DFT results

formula, case, method, remark, "log10 of the net rate per site in s⁻¹ at 150 °C, for this reaction in the absence of competing ones", "log10 of the net rate per site in s⁻¹ at 250 °C, for this reaction in the absence of competing ones", "log10 of the net rate per site in s⁻¹ at 350 °C, for this reaction in the absence of competing ones"
clean (110) surface of molybdenum, "reaction MoO2(acac)2 → C10H13MoO6* + H* (by C-H scission; MoO2(acac)2 = bis(acetylacetonato)dioxomolybdenum) at a full inhibitor layer of butanethiol (bound by BuSH → C4H9S* + ½ H2; 5.9 per nm²), 1.54 nm² slab cell, gas phase at 10 Pa", transition-state theory on r²SCAN+rVV10, "not checked against measurements; from a constrained structure, not a true saddle; the final products' energy is unknown; the inhibitors move aside, over an unknown barrier; with estimated vibrations", -52.3, -43.3, -37.2